First-principles data

Boltzmann equation in r2SCAN+rVV10 predicts that calcium palladium oxide (Ca3PdO4) (Immm, #71) has an average lattice thermal conductivity at 300 K from the Boltzmann transport equation with r2SCAN of 5.43 W m-1 K-1.

a learned potential, quasi-harmonic to first order, on a structure that the potential relaxed and DFT didn't predicts that strontium nickel boride (SrNi12B6) (R-3m, #166) has a linear thermal expansion coefficient αc at 300 K calculated with a machine learning interatomic potential of 8.4 10⁻⁶/K.

r2SCAN+rVV10, averaged at 300 K predicts that AuTeI (P21/c) has an average effective mass of holes of 0.82 m_e.

r2SCAN predicts that SrAlCH (P3m1, #156) has a net magnetic moment μ of 0.00 μB per atom.

r2SCAN gives lithium cerium beryllium boride (Li3Ce3BeB2) (P-62m, #189) an E_form of 0.14 eV/atom.

r2SCAN gives NiAl2 intermetallic (Fm-3m, #225) a lowest principal value of ρe-ph at 300 K from the r2SCAN functional of 5.48 μΩ-cm, a r2SCAN electrical resistivity anisotropy ratio (max/min) of 1, a ρph(77 K) from Ziman's resistivity formula of 0.56 μΩ-cm, a temperature coefficient of the phonon-limited resistivity at 300 K in r2SCAN of 0.39 % per K, a τ_Drude (300 K, r2SCAN) of 13.6 fs and a Drude plasma frequency calculated with r2SCAN of 8.09 eV.

r2SCAN predicts that Ag5Te2Br (Pnma, #62) has an atomic volume of 24.3 A^3/atom.

r2SCAN gives PaSbO4 (Cm, #8) a density ρ of 8.37 g/cm³ and a cohesive energy (E_coh) of 6.12 eV/atom.

PBEsol predicts that Nb3Be2B2 (Immm) has a λ × mean-squared phonon energy of 560 meV² and an Allen–Dynes logarithmic average frequency of 32.2 meV.

r2SCAN predicts that tantalum chromium boride (Ta2CrB2) (P4/mbm, #127) has an atomic volume of 11.3 A^3/atom.

r2SCAN+rVV10 gives NaSn2Cl5 (I4/mcm) an atomic volume of 25.5 A^3/atom.

r2SCAN gives Ca2LaSbO6 (Pc, #7) a density ρ of 5.31 g/cm³, a decomposition energy ΔEd (compound minus competing phases) of -18 meV per atom and a cohesive energy (E_coh) of 5.69 eV/atom.

PBEsol predicts that BaRh2Si2 (I4/mmm) has a net magnetic moment μ of 0.00 μB per atom.

PBEsol, Reuss's bound at 300 K predicts that PmRu2CP (Cmcm, #63) has a Reuss-averaged bulk modulus at 300 K (PBEsol) of 198 GPa.

r2SCAN gives sodium lanthanum zirconium oxide (NaLaZrO4) (Pnma, #62) an ε∞ of 4.03, a wavenumber of the lowest optical phonon at the Γ point of 82 cm^-1, a maximum phonon frequency ω_max at Γ (with NAC) of 640 cm^-1, a lowest polar phonon frequency of 87 cm^-1 and a zero-frequency birefringence of 1.26.

r2SCAN predicts that DyPd2Ga3 intermetallic (P6/mmm, #191) has a shear modulus of elasticity of 60 GPa and a Young's modulus of 156 GPa.

r2SCAN predicts that RbTlC4O4 (C2/m, #12) has a calculated bandgap energy of 2.24 eV.

r2SCAN predicts that NaLi5Sn4 intermetallic (R3m, #160) has an E_form of -0.27 eV/atom.

Boltzmann equation in r2SCAN predicts that PtSiS (R3, #146) (temperature: 300) has an isotropic average of the lattice thermal conductivity at 300 K at the r2SCAN level of 34.5 W m-1 K-1, a 300 K lattice thermal conductivity (LTC) in the lowest-κ direction from r2SCAN Boltzmann transport calculations of 33.44 W m-1 K-1, a κph anisotropy ratio (max/min, 300 K, r2SCAN-BTE) of 1.10, a r2SCAN BTE mode-averaged phonon linewidth normalized by frequency at 300 K of 0.2 % and a Wigner coherence term as a fraction of the total lattice thermal conductivity at 300 K (r2SCAN, Boltzmann transport) of 0.0 %.

r2SCAN predicts that RbK2ScV2O8 (P-3m1, #164) has a density ρ of 3.35 g/cm³, a decomposition energy ΔEd (compound minus competing phases) of -13 meV per atom and a cohesive energy (E_coh) of 5.55 eV/atom.

PBEsol, Reuss's bound at 300 K gives SrCaHg6 intermetallic (P-6m2, #187) a Reuss-averaged bulk modulus at 300 K (PBEsol) of 38.1 GPa.

r2SCAN+rVV10 gives sodium platinum sulfide (Na2PtS2) (Cmc21, #36) a net magnetic moment μ of 0.00 μB per atom.

r2SCAN+rVV10 gives GeO2 (I4/mcm, #140) a net magnetic moment μ of 0.00 μB per atom.

r2SCAN+rVV10 predicts that mercury zinc selenide (HgZnSe2) (P-4m2, #115) has an E_form of -0.51 eV/atom.